DFT results

Calculations on Fe₄Ge₇Hf₄(100) surface [I4/mmm, No. 139] with r2SCAN yield a surface energy per unit area of 1.64 J m⁻².
With r²SCAN+rVV10, we obtain for the (01-1) surface of Ag8Hg16In7ZrSe32 [P1] a surface energy per unit area of 0.41 J m⁻².
Calculations on InO₆V₂(101̄) surface [C2/m, No. 12] with r²SCAN+rVV10 yield a surface energy per unit area of 0.87 J m⁻².
Calculations on Sb₅Se(001) surface [Imm2, No. 44] with r²SCAN+rVV10 yield a surface energy per unit area of 0.39 J m⁻².
Calculations on LiPt₃Sc₄(314) surface [I4/mmm, No. 139] with r2SCAN yield a surface energy per unit area of 1.47 J m⁻².
Calculations on a (301)-oriented surface of trinickel boride (Ni₃B) [Pnma, No. 62] (non-spin-polarized) with r2SCAN yield a surface energy per unit area of 2.71 J m⁻².
With r2SCAN, we obtain for B₆Bi₄O₁₅(001) surface [C2/c, No. 15] a surface energy per unit area of 0.37 J m⁻².
With r2SCAN, we obtain for Rh₂V₃(001) surface [I4/mmm, No. 139] a surface energy per unit area of 1.76 J m⁻².
Calculations on BaSb₂Zn₂(102) surface [Pnma, No. 62] with r²SCAN+rVV10 (remark: perhaps lowered by a distortion) yield a surface energy per unit area of 0.65 J m⁻².
Calculations on O₃₂Te₇WZn₈(101̄) surface [C2, No. 5] with r2SCAN yield a surface energy per unit area of 1.01 J m⁻².
With r2SCAN, we obtain for Co₂Ga₃(101̄0) surface [P3̄m1, No. 164] a surface energy per unit area of 1.43 J m⁻².
With r2SCAN, we obtain for CoFe₄(231) surface [I4/m, No. 87] a surface energy per unit area of 2.73 J m⁻².
Calculations on kagome-staircase nickel orthovanadate(111) surface with r²SCAN+U yield a surface energy per unit area of 1.15 J m⁻².
With r²SCAN+rVV10, we obtain for the (0001) surface of RbAu3Se2 [P-3m1] a surface energy per unit area of 0.27 J m⁻².
With r2SCAN, we obtain for the (100) surface of chalcopyrite ZnSnP2 [I-42d] a surface energy per unit area of 0.83 J m⁻².
Calculations on O₂₄RuSr₈Zr₇(021) surface [P1̄, No. 2] with r2SCAN yield a surface energy per unit area of 1.35 J m⁻².
With r2SCAN, we obtain for Ir₃Sm₅(110) surface [P4/ncc, No. 130] a surface energy per unit area of 1.17 J m⁻².
Calculations on Ba₃O₇Zr₂(101) surface [I4/mmm, No. 139] with r²SCAN+rVV10 (remark: may be polar) yield a surface energy per unit area of 1.57 J m⁻².
With r2SCAN, we obtain for Co₃Mn(110) surface [Fm3̄m, No. 225] a surface energy per unit area of 2.28 J m⁻².
Calculations on ReW₃(111) surface [Fm3̄m, No. 225] with r2SCAN yield a surface energy per unit area of 3.71 J m⁻².
With r²SCAN+rVV10, we obtain for Cu₄Te₄Zr(213) surface [I4̄2m, No. 121] (remark: may be polar) a surface energy per unit area of 0.64 J m⁻².
With r²SCAN+U, we obtain for Mo₂O₁₁V₂(112̄3) surface [R3̄m, No. 166] (remark: perhaps lowered by a distortion) a surface energy per unit area of 0.08 J m⁻².
With r2SCAN, we obtain for CuPt₂Sr₃(201) surface [Pnma, No. 62] a surface energy per unit area of 0.70 J m⁻².
Calculations on the (001) surface of NbNi12Ga3 [P4/mmm] with r2SCAN yield a surface energy per unit area of 2.19 J m⁻².
With r2SCAN, we obtain for BeC₇Si₄V₂₀(001) surface [Cmm2, No. 35] a surface energy per unit area of 2.94 J m⁻².
With r²SCAN+rVV10, we obtain for BeCd₃S₄(110) surface [P4̄3m, No. 215] a surface energy per unit area of 0.60 J m⁻².
With r2SCAN, we obtain for Al₂InPd₅(111) surface [Cmmm, No. 65] (remark: perhaps lowered by a distortion) a surface energy per unit area of 1.38 J m⁻².
With r²SCAN+U+rVV10, we obtain for the (001) surface of GaCrO3 [P21/m] a surface energy per unit area of 0.57 J m⁻².
With r²SCAN+U, we obtain for MnO₃Zr(101̄4) surface [R3̄, No. 148] a surface energy per unit area of 0.95 J m⁻².
Calculations on AsSc₃Te₃(100) surface [P2₁/m, No. 11] with r²SCAN+rVV10 yield a surface energy per unit area of 0.47 J m⁻².
Calculations on As₃Rh₄Si(101) surface [Pm, No. 6] with r2SCAN yield a surface energy per unit area of 1.30 J m⁻².
With r2SCAN, we obtain for CTaTi(101̄1) surface [P3m1, No. 156] a surface energy per unit area of 2.27 J m⁻².